DFT results

| Formula | Space group | System | Method | Remark | Result |
|---|---|---|---|---|---|
| Hf₂Ge | I4/mcm, No. 140 | Cu substituting for Ge (Cu_Ge), 1 in every 8 substituted | r2SCAN | - | density of states N(E) averaged over approximately EF ± 0.4 eV 0.577 states/eV per atom |
| La₂Pd₃ZnSn₄ | C222, No. 21 | Ag substituting for Pd (Ag_Pd) (5-fold site), 1 in every 9 substituted | r2SCAN | - | density of states N(E) averaged over approximately EF ± 0.4 eV 0.411 states/eV per atom |
| triclinic CaGe₂O₅ | - | W substituting for Ge (W_Ge) (site 2 of 3), 1 in every 12 substituted | r2SCAN+rVV10 | - | computed largest eigenvalue gap in the neighborhood of the Fermi level 2.772 eV; computed energy of the lowest unoccupied state relative to the highest occupied state 0.509 eV |
| Zr₂AgIn | P4/mmm, No. 123 | neutral vacancy on the Zr sublattice (V_Zr), supercell of 32 atoms | HSE06 | - | density of states N(E) averaged over approximately EF ± 0.4 eV 0.636 states/eV per atom |
| Ag₃CuAl₂ | P4mm, No. 99 | (110) facet, 4.3 Å slab | HSEsol | - | computed E_gap 0.0 eV |
| Ba2LaNbO6 | R-3 | Mo substituting for Nb, 1 in 4 | HSE06 | - | computed largest eigenvalue gap in the neighborhood of the Fermi level 2.176 eV; computed energy of the lowest unoccupied state relative to the highest occupied state 1.538 eV; net spin magnetisation per cell 1 μ_B; maximum spin magnetic moment on a single atom 0.797 μ_B |
| YNiGa | Pnma, No. 62 | (010) facet, 4.2 Å slab | HSE12 | - | density of states N(E) averaged over approximately EF ± 0.2 eV 0.436 states/eV per atom |
| ScPtAl | Pnma | - | PBEsol | - | density of states N(E) averaged over approximately EF ± 0.4 eV 0.520 states/eV per atom |
| BaNiF₆ | - | film, in (112̄0) orientation,, approx. thickness 11 Å, Br instead of the outermost F | optB88-vdW | - | workfunction 4.8 eV |
| LaAgCdP₂ | P3m1, No. 156 | Ni substituting for Ag (Ni_Ag), 1 in every 9 substituted | LDA | doubtful: the k-mesh, or the interpolation on it, may be too coarse | net spin magnetisation per cell 0.452 μ_B; maximum spin magnetic moment on a single atom 0.218 μ_B |
| Zn₂TiO₄ | Imma, No. 74 | neutral vacancy on the Zn sublattice (V_Zn) (4-fold site), supercell of 28 atoms | mBEEF | - | net spin magnetisation per cell 2 μ_B; maximum spin magnetic moment on a single atom 0.209 μ_B |
| NbSiSe | P4/nmm, No. 129 | - | LDA | - | density of states N(E) averaged over approximately EF ± 0.4 eV 0.438 states/eV per atom |
| Ac4CoCl5 | Immm | - | PBEsol | - | density of states N(E) averaged over approximately EF ± 0.2 eV 0.404 states/eV per atom |
| Nb₄Ru₈Li₃In | Pm3̄m, No. 221 | - | PET-MAD-S 1.6 (machine-learned potential) | - | arithmetic mean of the Voigt and Reuss shear moduli 92.35 GPa; Hill Young's modulus EH 237.3 GPa; maximum zone-centre phonon frequency ω_max of the modelled cell 443.6 cm⁻¹; enthalpy of mixing ΔH_mix from the Fm3̄m end members NbRu₂Li and NbRu₂In -3.251 meV atom⁻¹; isotropic Poisson ratio (VRH) 0.285; speed of sound (longitudinal, polycrystalline) 5.736 km/s |
| MgSc₃Pd₁₂ | P4/mmm, No. 123 | neutral Mg-on-Pd antisite (Mg_Pd) (site 1 of 5), supercell of 32 atoms | r2SCAN | - | average nearest-neighbor outward relaxation at the defect site -0.027 Å; maximum host-atom displacement Δr_max 0.054 Å |
| TiRh₆Al₅ | Cmmm, No. 65 | neutral vacancy on the Al sublattice (V_Al) (site 3 of 3), 36 atoms per supercell, pure elements as reference | rev-vdW-DF2 | doubtful: it includes the strain energy of another functional's geometry | formation energy E_f 1.9 eV |
| Cu₂CdSiSe₃Te | Cm, No. 8 | - | PBEsol | - | formation energy -0.3 eV atom⁻¹ |
| Y₂Pd₆B | Fm3̄m, No. 225 | neutral Pd-on-Y antisite (Pd_Y), supercell of 36 atoms | r2SCAN-L | - | density of states N(E) averaged over approximately EF ± 0.4 eV 0.401 states/eV per atom |
| MoO₃-II | - | P substituting for Mo (P_Mo), with 25% phosphorus | mBEEF | - | net spin magnetisation per cell 1 μ_B; maximum spin magnetic moment on a single atom 0.619 μ_B |
| CaAg₃Ga₃ | P2₁/m, No. 11 | (010) facet, 10.9 Å slab | r2SCAN | - | density of states N(E) averaged over approximately EF ± 0.2 eV 0.399 states/eV per atom |
| HfSn₂Se₆ | P3̄1m, No. 162 | freestanding sheet, 3-layer | r2SCAN+D3(BJ) | doubtful: two programs disagree under rev-vdW-DF2 | energy of cleavage 0.3 J/m^2 |
| SrRhAs | P2₁3, No. 198 | (001) facet, 6.5 Å slab | r2SCAN+SOC | - | density of states N(E) averaged over approximately EF ± 0.2 eV 0.593 states/eV per atom |
| BaMgAsF | P4/nmm, No. 129 | (100) facet, 8.7 Å slab | r2SCAN+SOC | doubtful: it includes the strain energy of another functional's geometry | surface energy 0.8 J/m^2 |
| Ta₄W₃ | R3̄m, No. 166 | Zr substituting for Ta (Zr_Ta) (next to 4 Ta and 4 W), 1 in every 16 substituted | AM05 | - | density of states N(E) averaged over approximately EF ± 0.4 eV 0.876 states/eV per atom |